Computed values

formula, system, method, remark, initial-state ΔBE(O 1s) vs. the O mean in the defect-free film [eV], "initial-state contribution to the O 1s binding energy shift, referenced to the same atom with no defect present [eV]"
amorphous InGaZnO_x (In/Ga/Zn molar ratio 3/1/1), "O atom (bonded to 2 In and 1 Zn; 2.22 Å from the defect) at an O vacancy (charge +2; the missing O was bonded to 2 In and 2 Zn; nearest metals Zn at 2.1 Å, In at 2.2 Å, In at 2.4 Å, Zn at 3.1 Å and In at 3.8 Å)", DFT-r2SCAN, "not checked against measurements; a learned potential made the glass; without the cell's charged background, about 0.2 eV higher per unit of positive charge; with the core hole its sign may differ", 0.41, 0.49
amorphous InGaZnO_x (In/Ga/Zn molar ratio 1/4/1), "O atom (bonded to 1 In and 2 Ga; 2.47 Å from the defect) at an O vacancy holding one H (charge +1; as H on metal; the missing O was bonded to 1 In and 3 Ga; nearest metals Ga at 1.9 Å, Ga at 2.1 Å, Ga at 2.5 Å, In at 2.5 Å and Ga at 3.2 Å)", DFT-r2SCAN, "not checked against measurements; a learned potential made the glass; without the cell's charged background, about 0.2 eV higher per unit of positive charge; with the core hole its sign may differ", 0.34, 0.29